[RPBE//r2SCAN+rVV10] rearranged m-ZrO₂(001) slab with HF adsorbed on the bare surface at an areal density of 5.6 nm⁻², 1.07 nm² surface cell (remark: a rebuilt layer, which a real surface needn't reach): modification-induced vacuum level shift, measured against the potential deep inside the slab = -0.61 eV